Computed values

Crystal; Space group; Method; Formation energy [eV/atom]
Bi4Si3O12 (bismuth orthosilicate); #220; r2SCAN meta-GGA; -2.2